DFT results

crystal, system, functional, remark, activation energy [eV], "E_a,rev (from adsorbed products) [eV]"
"a-SiO2 surface, OH coverage 4.1 nm⁻²", "reaction O-H* + O-Si(SiCl3)Cl2* → (O)2Si(SiCl3)Cl* + HCl (later ligand exchange; following O-H* + Si2Cl6 → O-Si(SiCl3)Cl2* + HCl; the grafted Si is bonded to one O of the surface; SiCl3 = trichlorosilyl), 1.45 nm² surface cell", rev-vdW-DF2//r²SCAN+rVV10, r2SCAN+rVV10 missed its lab check on barriers; may be largely strain; one patch of a glass that a learned potential made, 1.60, 0.93